DFT results

PBEsol on HSE06 geometries predicts that a pair made of a Ca-on-Al substitution and a Ca-on-Al substitution in w-aluminum nitride (charge 0, spin 1, about C1 symmetry, nucleus: Ca with 4 N at 2.18 to 2.25 Å, part of the defect, 2.21 Å from the atom with the most spin) (remark: the isotropic part lacks core polarization) has an isotropic hyperfine coupling constant a_iso of ⁴³Ca of 1.50 MHz and an anisotropic ⁴³Ca hyperfine constant b (A∥ = a + 2b) of -4.36 MHz.